Compound  Space group  Case  Theory  Remark  Result
single Cr atom adsorbed on suspended single-layer black phosphorus  -  -  HSE  the same atoms are lower as another defect; such sites, shapes and spins missed their lab check  Bader charge of the Cr atom in charge state 0 0.63 e; total magnetic moment (spin only) in charge state -1 5 Bohr magnetons; nearest-neighbour Cr–P distance in charge state -1 2.44 Å; Cr height above the top atomic layer in charge state -1 1.53 Å; Bader charge of the Cr atom in charge state -1 0.62 e
cubic ZnS  -  interstitial Cr (Crᵢ)  r²SCAN  -  QTAIM charge of the Cr atom with the defect in the +3 charge state 1.36 e; QTAIM charge of the Cr atom with the defect in the +2 charge state 1.18 e; QTAIM charge of the Cr atom with the defect in the +1 charge state 0.86 e; QTAIM charge of the Cr atom with the defect in the 0 charge state 0.76 e
Al4Sb3As  P-43m  interstitial Cr, an ordered alloy  r2SCAN+rVV10  -  QTAIM charge of the Cr atom with the defect in the +2 charge state 0.80 e; QTAIM charge of the Cr atom with the defect in the +1 charge state 0.66 e
MgZn₇Se₈  #216  Cr on the Zn site (Cr_Zn), alloy with ordered site occupancy, 4b crystallographic site with 4 adjacent selenium atoms, 2.47 Å away on average  r²SCAN  -  QTAIM charge of the Cr atom with the defect in the +2 charge state 1.28 e; QTAIM charge of the Cr atom with the defect in the +1 charge state 1.25 e; QTAIM charge of the Cr atom with the defect in the 0 charge state 1.12 e; QTAIM charge of the Cr atom with the defect in the -1 charge state 0.81 e